Simulation summary

Formula, Space group, Theory, Result
(NO)(PF6) (nitrosonium hexafluorophosphate), Cm, HSE06+D3, theoretical E_g^dir 4.75 eV; ρ 2.60 g/cc; signed distance to the hull of all other phases (positive above) -46 meV atom⁻¹
CaV2W4S12 (calcium vanadium tungsten sulfide), P-31m, HSE06, theoretical E_g^dir 1.26 eV; theoretical band gap in the presence of spin-orbit coupling 1.24 eV